First-principles data

With DFT (PBEsol), we obtain for an isolated sheet of S1 Sb4 Se1 Te4 (uniaxial strain of +2% parallel to the shortest primitive vector, no Poisson relaxation) a calculated band gap of 0.7 eV.
With HSE06 hybrid DFT, we obtain for Au1 In5 S4 Se4 (P-42m) a calculated band gap of 1.2 eV.